r2SCAN meta-GGA run on MgTiO3 (magnesium titanate) [P-1] finished: root-mean-square displacement of Mg along one axis at 0 K = 0.052 Å, root-mean-square displacement of Ti along one axis at 0 K = 0.040 Å, root-mean-square displacement of O along one axis at 0 K = 0.058 Å
r2SCAN meta-GGA run on KFe2Se3 [Cmcm] finished: root-mean-square displacement of K along one axis at 0 K = 0.082 Å, root-mean-square displacement of Fe along one axis at 0 K = 0.048 Å, root-mean-square displacement of Se along one axis at 0 K = 0.051 Å
r2SCAN+rVV10 run on YH2Br [P-3m1] finished: root-mean-square displacement of Y along one axis at 0 K = 0.037 Å, root-mean-square displacement of H along one axis at 0 K = 0.136 Å, root-mean-square displacement of Br along one axis at 0 K = 0.044 Å
r2SCAN+rVV10 run on Ba3OS2 [P-3m1] finished: root-mean-square displacement of Ba along one axis at 0 K = 0.041 Å, root-mean-square displacement of O along one axis at 0 K = 0.082 Å, root-mean-square displacement of S along one axis at 0 K = 0.056 Å
r2SCAN+rVV10 run on Mg5TeSe4 [I-4m2] finished: root-mean-square displacement of Mg along one axis at 0 K = 0.061 Å, root-mean-square displacement of Te along one axis at 0 K = 0.043 Å, root-mean-square displacement of Se along one axis at 0 K = 0.047 Å
r2SCAN meta-GGA run on LaBS3 [P21/m] finished: root-mean-square displacement of La along one axis at 0 K = 0.041 Å, root-mean-square displacement of B along one axis at 0 K = 0.061 Å, root-mean-square displacement of S along one axis at 0 K = 0.058 Å
r2SCAN+rVV10 run on Cd2GeSiAs4 [I-4] finished: root-mean-square displacement of Cd along one axis at 0 K = 0.046 Å, root-mean-square displacement of Ge along one axis at 0 K = 0.042 Å, root-mean-square displacement of Si along one axis at 0 K = 0.049 Å, root-mean-square displacement of As along one axis at 0 K = 0.042 Å
r2SCAN meta-GGA run on IrSb2 [P21/c] finished: root-mean-square displacement of Ir along one axis at 0 K = 0.027 Å, root-mean-square displacement of Sb along one axis at 0 K = 0.032 Å
r2SCAN+rVV10 run on K2AsH [Cmcm] finished: root-mean-square displacement of K along one axis at 0 K = 0.069 Å, root-mean-square displacement of As along one axis at 0 K = 0.056 Å, root-mean-square displacement of H along one axis at 0 K = 0.181 Å
r2SCAN meta-GGA run on SrCuCrS3 [Cmcm] finished: root-mean-square displacement of Sr along one axis at 0 K = 0.045 Å, root-mean-square displacement of Cu along one axis at 0 K = 0.049 Å, root-mean-square displacement of Cr along one axis at 0 K = 0.044 Å, root-mean-square displacement of S along one axis at 0 K = 0.050 Å
r2SCAN meta-GGA run on PtN2 (platinum pernitride) [Pa-3] finished: root-mean-square displacement of Pt along one axis at 0 K = 0.022 Å, root-mean-square displacement of N along one axis at 0 K = 0.043 Å
r2SCAN+rVV10 run on BeTe (beryllium telluride) [R-3m] finished: root-mean-square displacement of Be along one axis at 0 K = 0.074 Å, root-mean-square displacement of Te along one axis at 0 K = 0.040 Å